time-dependent LDA gives GeNb2O7 (C2/c) a main EELS peak energy (TDDFT) of 25.1 eV.
time-dependent LDA predicts that CrAs₂O₇ (No. 1) has a main EELS peak energy (TDDFT) of 25.5 eV.